First-principles data

Formula & Case & Method & Remark & ¹⁷O NMR quadrupolar coupling parameter C_Q [MHz] & Asymmetry η$_{Q}$ of the quadrupole coupling tensor \\
\hline
InGaZnO$_{4}$ (amorphous, low density, 5.53 g/cm³) & O atom (bonded to 2 In and 1 Ga; to 1 In, 1 Ga and 1 Zn without the defect; 2.53 Å from the defect) at an O vacancy holding one H (charge +1; as H on metal; the missing O was bonded to 2 In and 1 Zn; nearest metals In at 1.9 Å, In at 2.0 Å, In at 3.2 Å, Zn at 3.4 Å and In at 3.4 Å) & r2SCAN meta-GGA & such values missed their lab check; a learned potential made the glass; includes a lasting rearrangement of the glass & 5.75 & 0.35 \\